Compound; Symmetry; Theory; Heat of formation [eV/atom]
TaTi2C2Si; P-6m2, no. 187; PET-OMat-S (machine-learned potential); -0.79
cubic Na3SbSe4; I-43m; PBE; -0.73